ordered Ba₀.₂₅Sr₀.₂₅Ca₀.₅NiSi (I4mm) was studied in BLYP, where its near-Fermi-level density of states (DOS, window half-width ≈ 0.4 eV) equals 0.689 states/eV per atom.
Within MS2, SnGa₂PtCa (Fmm2) is found to have a near-Fermi-level density of states (DOS, window half-width ≈ 0.4 eV) of 0.372 states/eV per atom.
Within DFT-PBEsol, Pd₃CdMgSi (R3m) is found to have a near-Fermi-level density of states (DOS, window half-width ≈ 0.4 eV) of 0.276 states/eV per atom.
NbYb₆O₁₂ (R3̄) was studied in optB88-vdW, where its near-Fermi-level density of states (DOS, window half-width ≈ 0.4 eV) equals 0.558 states/eV per atom.
Within DFT (r2SCAN), In₃Pd₃Pt₃Sc₂Zr (Imm2) (-1% biaxial strain in the (100) plane) is found to have a near-Fermi-level density of states (DOS, window half-width ≈ 0.4 eV) of 0.483 states/eV per atom, an E_strain of 2.561 meV per atom and an average in-plane normal stress (+ tensile, − compressive) of -2.404 GPa.
Within r²SCAN-L, Hg₂Ca (C2/m) (remark: doubtful) is found to have a near-Fermi-level density of states (DOS, window half-width ≈ 0.4 eV) of 0.480 states/eV per atom.
O3-TiNaO₂ (R3̄m) was studied in DFT (r2SCAN), where its near-Fermi-level density of states (DOS, window half-width ≈ 0.4 eV) equals 0.498 states/eV per atom.
FeCaOS (Cmc2₁) (on the lattice of CaCoOS) was studied in DFT-PBEsol, where its near-Fermi-level density of states (DOS, window half-width ≈ 0.4 eV) equals 0.590 states/eV per atom, its highest Γ-point phonon frequency of the simulation cell equals 577.5 cm-1 and its maximum local spin moment equals 2.531 μB.
Within DFT (r2SCAN), Sn₃In₅Ni₄ (P4̄3m) (remark: doubtful: the k-mesh, or the interpolation on it, may be too coarse) is found to have a near-Fermi-level density of states (DOS, window half-width ≈ 0.4 eV) of 0.439 states/eV per atom.
Within DFT (LDA), Ti₄RuBe₃ (Im3̄m) is found to have a near-Fermi-level density of states (DOS, window half-width ≈ 0.4 eV) of 0.521 states/eV per atom.
Au₅PtY₄Ca₂ (I4/mmm) was studied in optB88-vdW, where its near-Fermi-level density of states (DOS, window half-width ≈ 0.4 eV) equals 0.600 states/eV per atom.
Within rVV10, VMn₃Se₈ (P3̄m1) is found to have a near-Fermi-level density of states (DOS, window half-width ≈ 0.4 eV) of 0.593 states/eV per atom, a spin polarisation of the electronic states near the Fermi level of 19.01 %, an isotropic shear modulus μ (Hill approximation) of 18.68 GPa, a VRH-averaged elastic modulus E of 48.32 GPa, an elastic stiffness coefficient c11 of 89.85 GPa and an elastic stiffness coefficient c12 of 23.14 GPa.
Within HSE12s, Ti₃C₂P (P6₃/mmc) is found to have a near-Fermi-level density of states (DOS, window half-width ≈ 0.4 eV) of 0.273 states/eV per atom.
Within HSE03, Hf₄TiTaSi₄ (P4/m) is found to have a near-Fermi-level density of states (DOS, window half-width ≈ 0.4 eV) of 0.501 states/eV per atom.
Within r²SCAN+rVV10, Ni₂CoTa (Fmmm) (remark: doubtful: a missing or small moment may come from starting with too little spin, or none) is found to have a near-Fermi-level density of states (DOS, window half-width ≈ 0.4 eV) of 1.047 states/eV per atom.
Co₄Al₃Si₄ (I4̄3m) (on the lattice of Mg3Co4Si4) was studied in hybrid DFT (HSE06), where its near-Fermi-level density of states (DOS, window half-width ≈ 0.4 eV) equals 0.235 states/eV per atom.
Within DFT (r2SCAN), ZrHf₂CN₂ (Fmmm) is found to have a near-Fermi-level density of states (DOS, window half-width ≈ 0.4 eV) of 0.222 states/eV per atom.
WS2 (R-3m) was studied in r²SCAN+D3(BJ), where its near-Fermi-level density of states (DOS, window half-width ≈ 0.4 eV) equals 0.393 states/eV per atom and its highest Γ-point phonon frequency of the simulation cell equals 386.5 cm-1.
Ga₃NSb₂ (Pmm2) (on the lattice of Ga3NAs2) was studied in rev-vdW-DF2, where its near-Fermi-level density of states (DOS, window half-width ≈ 0.4 eV) equals 0.199 states/eV per atom.
Pt₄Ge (Cmmm) was studied in hybrid DFT (HSE06), where its near-Fermi-level density of states (DOS, window half-width ≈ 0.4 eV) equals 0.406 states/eV per atom.
Within DFT (LDA), Ir₃Mn (P2/m) is found to have a near-Fermi-level density of states (DOS, window half-width ≈ 0.4 eV) of 1.108 states/eV per atom and a maximum local spin moment of 2.697 μB.
Within r²SCAN+rVV10, Rh3Pd2PtO6 (C2/m) is found to have a near-Fermi-level density of states (DOS, window half-width ≈ 0.4 eV) of 0.181 states/eV per atom.
Within hybrid DFT (HSE06), ordered PrMn₂Si₁.₅Ge₀.₅ (Amm2) (remark: doubtful) is found to have a near-Fermi-level density of states (DOS, window half-width ≈ 0.4 eV) of 0.411 states/eV per atom, a spin polarisation of the electronic states near the Fermi level of -24.87 % and a maximum local spin moment of 3.480 μB.
Li₄Au₄Y₃Ca (Cm) was studied in r²SCAN+SOC, where its near-Fermi-level density of states (DOS, window half-width ≈ 0.4 eV) equals 0.602 states/eV per atom and its mixing enthalpy with respect to Imm2 CaAuLi and Imm2 YAuLi equals -6.275 meV per atom.
Within DFT (r2SCAN), AlIn₂N₂P (P3m1) is found to have a near-Fermi-level density of states (DOS, window half-width ≈ 0.4 eV) of 0.050 states/eV per atom.
Cu3Au-type Ir₃Ti was studied in DFT (r2SCAN), where its near-Fermi-level density of states (DOS, window half-width ≈ 0.4 eV) equals 0.678 states/eV per atom, its isotropic shear modulus μ (Hill approximation) equals 182.1 GPa, its VRH-averaged elastic modulus E equals 459.4 GPa, its elastic stiffness coefficient c11 equals 473.5 GPa, its elastic stiffness coefficient c12 equals 244.5 GPa and its elastic stiffness coefficient c44 equals 248.5 GPa.
Cd₃YLa₂ (P3̄m1) was studied in SCAN, where its near-Fermi-level density of states (DOS, window half-width ≈ 0.4 eV) equals 0.948 states/eV per atom.
Within BEEF-vdW, Au₄Pt₅ (I4/mmm) is found to have a near-Fermi-level density of states (DOS, window half-width ≈ 0.4 eV) of 0.942 states/eV per atom.
In₃Zr₆CAs₂ (Cm) was studied in DFT-PBEsol, where its near-Fermi-level density of states (DOS, window half-width ≈ 0.4 eV) equals 0.504 states/eV per atom, its isotropic shear modulus μ (Hill approximation) equals 53.72 GPa, its VRH-averaged elastic modulus E equals 136.7 GPa, its highest Γ-point phonon frequency of the simulation cell equals 524.2 cm-1, its mixing enthalpy with respect to R3m Zr₂InAs and R3m Zr₂InC equals 39.4 meV per atom and its polycrystalline Poisson's ratio ν (Hill average) equals 0.272.
PdYMgSi₂ (F222) was studied in hybrid DFT (HSE06), where its near-Fermi-level density of states (DOS, window half-width ≈ 0.4 eV) equals 0.193 states/eV per atom and its highest Γ-point phonon frequency of the simulation cell equals 487.1 cm-1.
Within DFT-PBEsol, NiCo₃Si₈ (Pm3̄m) (+4.5% biaxial strain in the (110) plane) is found to have a near-Fermi-level density of states (DOS, window half-width ≈ 0.4 eV) of 0.314 states/eV per atom, an E_strain of 43.54 meV per atom and an average in-plane normal stress (+ tensile, − compressive) of 10.39 GPa.
Within OFR2, Ag₂PdLiZr₈ (I4/mmm) (+4.5% shear strain between [100] and [001]) is found to have a near-Fermi-level density of states (DOS, window half-width ≈ 0.4 eV) of 0.749 states/eV per atom.